DFT results

monoclinic HfO2, H at an interstitial site adjacent to a W-for-Hf substitution (H_i–W_Hf), charge +1, spin 1, about C1 symmetry, nucleus: Hf with 7 O at 2.04 to 2.25 Å, 3.36 Å from the atom with the most spin, the lower in isotropic coupling's size of 2 such by HSE06 -> integrated spin magnetization in the atom's Voronoi volume 0.003 electrons, atomic d spin population ρd (PAW sphere) 0.002 electrons